Calculated properties

## Ti₂NbMn₃ intermetallic in P4/mmm, neutral vacant Mn site (next to 4 Nb and 4 Ti), supercell size: 24 atoms
DFT (PBEsol) results
density of states within about 0.4 eV of the Fermi level: 1.018 states/eV per atom
spin polarisation near the Fermi level: -18.15 %
net spin moment of the cell: 2.952 μB
largest spin moment on one atom: 0.681 μB

## In₈PAs₃Sb₄ in Pm, neutral vacant Sb site (site 4 of 4), supercell size: 32 atoms
r2SCAN meta-GGA results
calculated gap between filled and empty levels: 0.000 eV

## Nb₂Se (niobium selenide), Sb on the Nb site (13-fold site) in a sheet, 1 in every 16 substituted
vdW-DF-cx results
remark: doubtful
work function: 4.05 eV

## ZrSiS₄ in P2/m
r2SCAN+D3(BJ) results
density: 3.334 g/cm³
mean distance to the nearest neighbour: 2.384 Å
mean distance from Si to its 6 nearest neighbours: 2.353 Å
mean distance from Zr to its 6 nearest neighbours: 2.544 Å

## CrPt5, (010) film, about 12 Å thick
HSE06 hybrid DFT results
net magnetic moment: 0.52 μB/atom

## CaCu2Si in R-3m, (10-10) surface, 3.5 Å film
HSE06 hybrid DFT results
density of states within about 0.2 eV of the Fermi level: 0.137 states/eV per atom

## ZrTiO₄ (zirconium titanium oxide) in P-42₁m, (100) facet, 11.8 Å slab
DFT (PBEsol) results
electron affinity: 4.72 eV

## CoCu₂Al₂ intermetallic in I4mm
MACE-MPA-0 (machine-learned potential) results
lowest optical phonon at the zone centre (negative if imaginary): 124.8 cm⁻¹

## V₃SiC in Pnma, (001) facet, 11.1 Å slab
DFT (PBEsol) results
surface energy: 2.99 J/m2

## Cd3Hg3S4Te2 in P3m1
CAM-B3LYP+SOC results
calculated widest gap near the Fermi level: 2.098 eV
calculated gap between filled and empty levels: 2.098 eV

## Rb₂H₂Te in C2/c, (010) facet, 11.8 Å slab
SCAN+rVV10 results
calculated smallest direct gap: 2.682 eV

## WCoNi2Si5 in P3m1, (11-20) surface, 7.5 Å film
r2SCAN meta-GGA results
surface energy: 1.99 J/m2

## Cu₂GeTe₃ in Cm, Be on the Ge site, 1 in every 5 substituted
DFT (PBEsol) results
density of states within about 0.4 eV of the Fermi level: 0.294 states/eV per atom

## Mg₂CdZnSe₄ (magnesium cadmium zinc selenide) in P3m1
DFT (PBEsol) results
formation energy: -0.90 eV/atom

## Hf3ZrSe6Te2 in P2/m
rVV10 results
density of states within about 0.4 eV of the Fermi level: 0.190 states/eV per atom

## MnPt₄PdAs (manganese platinum palladium arsenide) in P4/mmm
r2SCAN-L results
density of states within about 0.4 eV of the Fermi level: 0.402 states/eV per atom
spin polarisation near the Fermi level: 27.60 %
largest spin moment on one atom: 4.070 μB

## TiAg4 in I4/m, (100) surface, 6.4 Å film
r2SCAN+SOC results
density of states within about 0.2 eV of the Fermi level: 0.885 states/eV per atom

## La₅Pb₃C (lanthanum lead carbide) in P6₃/mcm, N on the C site, 1 in every 4 substituted
HSE06 hybrid DFT results
density of states within about 0.4 eV of the Fermi level: 0.598 states/eV per atom

## Na₂CdBr₄ (sodium cadmium bromide) in Cmmm, neutral Na-on-Cd antisite, supercell size: 28 atoms
DSH results
calculated gap between filled and empty levels: 0.000 eV
net spin moment of the cell: 1 μB
largest spin moment on one atom: 0.193 μB

## HfIr₄Al₃ intermetallic in P4/mmm, neutral vacant Ir site, supercell size: 32 atoms
rev-vdW-DF2 results
density of states within about 0.4 eV of the Fermi level: 0.300 states/eV per atom

## Cd₃Zn₃Se₅Te in P3m1, Ga on the Zn site (site 2 of 3), 1 in every 12 substituted
r2SCAN+D3(BJ)-ATM results
remark: doubtful: the moment doesn't fit the electron count, so bands are partly filled on this k-mesh
net spin moment of the cell: 0.556 μB
largest spin moment on one atom: 0.141 μB

## Al₇P₂As₃Sb₂ in R3m, neutral vacant P site (site 2 of 2), relative to the pure elements, supercell of 56 atoms
optB86b-vdW results
remark: doubtful: it includes the strain energy of another functional's geometry
formation energy: 3.05 eV

## FrPbSb in C2/m, (110) surface, 8.6 Å film
HSE06 hybrid DFT results
ionization energy: 3.70 eV

## Hf₂TiSnS₈ (hafnium titanium tin sulfide) in P3m1, neutral H at an interstitial site, relative to the pure elements, supercell of 36 atoms
DFT-LDA results
remark: doubtful: it includes the strain energy of another functional's geometry
formation energy: 0.41 eV